Computed values

The reaction C2H5* → H* + C2H4(g) (β-hydride elimination; the group's β H atom goes to a surface P atom that is bonded to its site) at the two atoms of one dimer (Ga-C2H5 and bare P) on otherwise clean GaP(001)-2×4 with mixed dimers (2.36 nm² cell) was studied in r2SCAN+rVV10, where its R(H-P) in the transition-state geometry, new bond equals 1.54 Å, its R(C-H) in the transition-state geometry, bond broken equals 1.66 Å, its TS bond length of the shorter of the two Ga–C bonds that are cleaved equals 2.08 Å, its TS bond length of the longer of the two Ga–C bonds that are cleaved equals 2.95 Å and its lower bound on the magnitude of the imaginary frequency at the transition state equals 770 cm^-1.